- cobalt nickel hydride Co3NiH4 (No. 221): r2SCAN (remark: doubtful: it includes the strain energy of another functional's geometry) excess enthalpy over a mechanical mixture of Fm-3m NiH and Fm-3m CoH 32.25 meV/atom
- cobalt nickel hydride CoNiH2 (No. 123): AM05 (remark: doubtful: it includes the strain energy of another functional's geometry) excess enthalpy over a mechanical mixture of Fm-3m NiH and Fm-3m CoH 41.58 meV/atom